DFT results

The reaction Sb(CH3)3(g) → Sb(CH3)2* + CH3* (dissociative adsorption; Sb(CH3)2 goes to the Sb atom and CH3 to the Al atom) at two bonded surface atoms (bare Al and bare Sb) on clean AlSb(110) (1.61 nm² cell) was studied in r²SCAN+rVV10, where its Sb-Sb bond length of the newly formed bond in the product equals 2.87 Å and its new C-Al bond length in the product equals 1.96 Å.